First-principles data

According to RPBE//rev-vdW-DF2, the reaction CH3CHC* → CH2CHC* + H* on Si-terminated HfSi(210) (axes b < c < a) has an activation barrier relative to the adsorbed reactant of 0.76 eV.
According to r²SCAN+rVV10 on rescaled rev-vdW-DF2 geometries, substitutional Sb at the Co site 0.7 Å below the Si-terminated CoSi2(111) surface (Sb moves off-site on relaxation) (remark: the same calculation in rev-vdW-DF2 missed its lab check on pure metals; the thin clean slab is slightly more stable with its upper planes slid; reference state: metastable, as a structure with a displaced host atom lies lower) has an E_segr from a like site at 3.8 Å depth to this site (negative if exothermic) of -2.87 eV.